Simulation summary

## Sr2CdBi2 (Cmc2_1)
r²SCAN results
shear modulus (Hill average): 17.60 GPa
Young's modulus (Hill average): 44.21 GPa
Poisson's ratio (Hill average): 0.256
longitudinal speed of sound in a polycrystal: 2.860 km/s
transverse speed of sound in a polycrystal: 1.639 km/s

## Co2IrAl4 (R-3m)
MACE-MPA-0 (machine-learned potential) results
shear modulus (Hill average): 97.18 GPa
Young's modulus (Hill average): 243.2 GPa
elastic constant C11: 303.6 GPa
elastic constant C12: 102.1 GPa
elastic constant C13: 88.50 GPa
elastic constant C33: 303.3 GPa

## GaNbO4 (P2/c)
MACE-MPA-0 (machine-learned potential) results
shear modulus (Hill average): 61.67 GPa
Young's modulus (Hill average): 165.6 GPa
Poisson's ratio (Hill average): 0.343
longitudinal speed of sound in a polycrystal: 6.763 km/s
transverse speed of sound in a polycrystal: 3.306 km/s
elastic Debye temperature: 495.4 K

## MgGeO3 (Pnma), on the lattice of MgSiO3
MACE-MPA-0 (machine-learned potential) results
shear modulus (Hill average): 154.2 GPa
Young's modulus (Hill average): 397.4 GPa
Poisson's ratio (Hill average): 0.288
longitudinal speed of sound in a polycrystal: 9.534 km/s
transverse speed of sound in a polycrystal: 5.201 km/s
elastic Debye temperature: 848.2 K
measured: unstrained MgGeO3 (ilmenite structure, R-3): longitudinal speed of sound = 7.97 km/s (polycrystal), transverse speed of sound = 4.21 km/s (polycrystal)

## BAl3P2As2 (Cmm2)
GFN1-xTB (tight binding) results
shear modulus (Hill average): 39.61 GPa
Young's modulus (Hill average): 102.3 GPa
Poisson's ratio (Hill average): 0.292
Vickers hardness (empirical estimate): 5.981 GPa
longitudinal speed of sound in a polycrystal: 6.383 km/s
transverse speed of sound in a polycrystal: 3.461 km/s

## Nb3Ta2Mo4 (P-3m1)
MACE-MPA-0 (machine-learned potential) results
shear modulus (Hill average): 72.31 GPa
Young's modulus (Hill average): 197.9 GPa
elastic constant C11: 350.9 GPa
elastic constant C12: 191.6 GPa
elastic constant C13: 220.6 GPa
elastic constant C33: 293.4 GPa

## MoNi2Cu (P4/mmm)
PET-OMat-S (machine-learned potential) results
shear modulus (Hill average): 79.48 GPa
Young's modulus (Hill average): 208.9 GPa
elastic constant C11: 317.1 GPa
elastic constant C12: 100.9 GPa
elastic constant C13: 156.5 GPa
elastic constant C33: 231.1 GPa

## Ga4AlBP6 (P3m1)
GFN1-xTB (tight binding) results
shear modulus (Hill average): 38.77 GPa
Young's modulus (Hill average): 99.74 GPa
elastic constant C11: 128.6 GPa
elastic constant C12: 57.80 GPa
elastic constant C13: 42.14 GPa
elastic constant C33: 160.3 GPa

## Rb4NaAgLi2Te4 (I-42m)
GGA-PBEsol results
shear modulus (Hill average): 10.34 GPa
Young's modulus (Hill average): 26.52 GPa
elastic constant C11: 37.58 GPa
elastic constant C12: 8.44 GPa
elastic constant C13: 15.20 GPa

## Pb3SnTe4 (Cmmm)
GGA-PBEsol results
shear modulus (Hill average): 28.29 GPa
Young's modulus (Hill average): 70.27 GPa
Poisson's ratio (Hill average): 0.242
longitudinal speed of sound in a polycrystal: 3.244 km/s
transverse speed of sound in a polycrystal: 1.893 km/s

## Rb2CdSiTe4 (I-42m)
PET-OMAD-S (machine-learned potential) results
shear modulus (Hill average): 8.51 GPa
Young's modulus (Hill average): 21.82 GPa
elastic constant C11: 28.13 GPa
elastic constant C12: 9.45 GPa
elastic constant C13: 7.98 GPa
elastic constant C33: 46.08 GPa

## MgCu5S3Te3 (P3m1)
MACE-MPA-0 (machine-learned potential) results
shear modulus (Hill average): 9.58 GPa
Young's modulus (Hill average): 27.10 GPa
elastic constant C11: 63.63 GPa
elastic constant C12: 49.28 GPa
elastic constant C13: 39.84 GPa
elastic constant C33: 87.83 GPa

## Na3CaYTe4 (P-43m)
PET-OMat-S (machine-learned potential) results
shear modulus (Hill average): 6.16 GPa
Young's modulus (Hill average): 17.13 GPa
elastic constant C11: 34.46 GPa
elastic constant C12: 22.06 GPa
elastic constant C44: 6.13 GPa
Poisson's ratio (Hill average): 0.391

## Al2Ti2O7 (C2/c)
rigid-ion Morse (force field) results
shear modulus (Hill average): 50.61 GPa
Young's modulus (Hill average): 131.2 GPa
Poisson's ratio (Hill average): 0.296
longitudinal speed of sound in a polycrystal: 7.296 km/s
transverse speed of sound in a polycrystal: 3.927 km/s
elastic Debye temperature: 569.5 K

## Ca2Ir3Pb (R-3m)
MACE-MPA-0 (machine-learned potential) results
shear modulus (Hill average): 35.76 GPa
Young's modulus (Hill average): 97.21 GPa
elastic constant C11: 191.6 GPa
elastic constant C12: 100.2 GPa
elastic constant C13: 89.86 GPa
elastic constant C33: 125.0 GPa

## Ti2FeN (R-3m)
MACE-MPA-0 (machine-learned potential) results
remark: doubtful: it relaxed to a cell whose proportions differ from the given one's by over 8%
shear modulus (Hill average): 45.91 GPa
Young's modulus (Hill average): 125.3 GPa
elastic constant C11: 302.4 GPa
elastic constant C12: 109.8 GPa
elastic constant C13: 69.97 GPa
elastic constant C33: 287.3 GPa